Simulation summary

Within HSE06-D3(BJ)//r2SCAN+rVV10, the reaction O-H* + Zr(NMe2)4 → O-Zr(NMe2)3* + HNMe2 (with further changes of bonds; Zr(NMe2)4 = tetrakis(dimethylamido)zirconium) on OH-terminated amorphous SiO2 (4.1 OH nm⁻²) (supercell area of 1.45 nm²) (remark: not checked against measurements; one patch of a glass that a learned potential made; other bonds change too; the slab has a lower form) is found to have a reaction energy to the adsorbed products, relative to the separated reactants of -3.35 eV, an energy of the separated products relative to the separated reactants of -2.13 eV and a desorption energy E_des of the gas-phase product of 1.22 eV.

the elementary step Ru(CH2C(CH)CH2)(ads) → Ru(ads) + CH2C(CH)CH2(ads) on the Ru(0001) surface was studied in r2SCAN+rVV10//rev-vdW-DF2 (remark: this method puts whole depositions too far uphill), where its reaction energy with each species adsorbed separately equals 0.29 eV.